Q: What does r2SCAN+rVV10 give for SiH4 on GaN(10-10) with every top Ga capped by one OH and every top N capped by one H (coverage 1.01 × 10¹⁴ cm⁻², molecular state)?
A: The shortest nonbonded Si···H distance between adsorbate Si and surface H is 2.88 Å and the largest adsorption-induced change in Si-H bond length is 0.003 Å.